DFT results

* zincblende SiC, Ga substituting for Si, [defect] = 1×10²⁰ cm⁻³, q = -1, ignoring scattering from mobile carriers: r²SCAN + T-matrix and Boltzmann transport (remark: this method missed its lab check on dopants that give free carriers; the defect's scattering is probably a little low; may not be converged in the phonon mesh) kL (T = 300 K, boundary scattering length 20 nm) 30.8 W/(m·K), kL (T = 300 K, boundary scattering length 100 nm) 68.8 W/(m·K), kL (T = 300 K, boundary scattering length 1000 nm) 120 W/(m·K)
* the gas-phase reaction In(OSiMe3)3 → In(OSiMe3)2 + OSiMe3: ωB97M-V//PBE0-D3(BJ) (remark: not checked against measurements) bond dissociation enthalpy, ΔH_298 369.8 kJ mol⁻¹, ΔG (298 K, 1 bar) 308 kJ mol⁻¹, ΔG (500 K, 1 bar) 263 kJ mol⁻¹, ΔG (700 K, 1 bar) 218 kJ mol⁻¹
* HfZrO4 (space group Pc), vacancy of Hf, polar orthorhombic phase, Hf and Zr in alternate (001) planes, charge -3, spin 1/2, about C1 symmetry: PBEsol on HSE06 geometries (remark: this charge is never the stable one) spin population summed over all Hf atoms -0.01 electrons, spin population summed over all O atoms 1.01 electrons, spin population summed over all Zr atoms 0.00 electrons
* isolated neutral Fe–I atom pair, zero of energy at infinitely separated atoms, lowest electronic state obtained: scalar-relativistic Hartree-Fock (remark: not checked against measurements) two-body interaction energy at 0.7 Å separation 664.5 eV, two-body interaction energy at 0.8 Å separation 414.8 eV, two-body interaction energy at 0.9 Å separation 267.2 eV, two-body interaction energy at 1 Å separation 172.0 eV, two-body interaction energy at 1.1 Å separation 112.2 eV, two-body interaction energy at 1.2 Å separation 74.46 eV
* gaseous GaH(OH)2⁺, doublet, cation of: hydridodihydroxogallium: ωB97X-D3(BJ) Ga partial atomic charge (Hirshfeld) 0.86 e, Hirshfeld charge of the lone H atom attached to the central Ga atom 0.01 e, q_Hirshfeld per OH ligand 0.06 e, spin population (Hirshfeld) of the gallium atom 0.00, Hirshfeld spin population of the monatomic H ligand on the central Ga -0.01, Hirshfeld spin population per hydroxo ligand 0.50
* hydroxylated monoclinic HfO2(-111), with 2.3 terminal OH and 2.3 bridging OH per nm², C atom (in CHO2; bonded to H and 2 O) of reacted HCOOH (split into CHO2 (on Hf) and H (on O)), coverage 0.76 per nm²: r²SCAN on r²SCAN+rVV10 geometries (remark: other products may be lower; less sure, as electrons probably drifted into a level that the hole pulls down) Bader charge of C with the core hole (hole charge included) 0.52 e, Bader electrons gained by the adsorbate upon core-hole creation (overestimates the charge transfer) 0.33
* ZnInGaO₄ (space group R3m, No. 160), Sb substituting for Ga, ordered host, defect charge +2, defect density 1E20/cm³, carrier scattering of phonons omitted, direction-averaged: PBEsol (partly with r²SCAN force constants) + T-matrix and Boltzmann transport (remark: the same calculation in r2SCAN missed its lab check on dopants that give free carriers; the real, disordered material conducts heat much less well) lattice thermal conductivity κL at 300 K in the mass-only approximation for defect scattering 22.3 W/(m·K)
* [BiCl₄(H₂O)₂]⁻ + Cl⁻ = [BiCl₅(H₂O)]²⁻ + H₂O (aqueous): ωB97M-V/SMD//B3LYP-D4 with 12 explicit outer waters (remark: this method missed its lab check; the method's mean absolute error on like measurements is 1.8 log units; a species may have a lower form) common logarithm of the equilibrium binding constant at 25 °C -1.2, standard molar Gibbs energy of reaction at 25 °C 6.9 kJ mol⁻¹